Calculated properties

According to r²SCAN, S on N's site next to a vacancy of N in wurtzite AlN [P63mc] (charge -2) (remark: such values missed their lab check, which had only other elements) has an initial-state Al 2p BE shift vs. pristine bulk (one atom, 1.2 Å from defect center) of -1.97 eV, an average change in aluminum 2p binding energy from its perfect-crystal value for 2 atoms 2.3 Å from the defect center (initial-state approximation) of -1.52 eV, an average change in aluminum 2p binding energy from its perfect-crystal value for 2 atoms 2.7 Å from the defect center (initial-state approximation) of -0.56 eV, an initial-state Al 2p BE shift vs. pristine bulk (one atom, 3.2 Å from defect center) of -1.64 eV, an initial-state Al 2p BE shift vs. pristine bulk (one atom, 3.3 Å from defect center) of -1.10 eV and an initial-state Al 2p BE shift vs. pristine bulk (one atom, 3.4 Å from defect center) of -0.74 eV.